DFT results

clean CoSi2(111) with the surface stacking sequence Si/Co/Si, surface Co atom (bonded to 7 Si, and to N of the adsorbate; 0.5 Å below the adsorbate-free surface's top heavy atom) beside intact adsorbed NH2, coverage 0.91 per nm² | r2SCAN ΔSCF on r2SCAN+rVV10 geometries (remark: its lab check passed, but had no case like this; its calibration, in a metal, may not carry over) | core-level Co 2p3/2 binding energy (from the Fermi level, calibrated to one measured line): 778.34 eV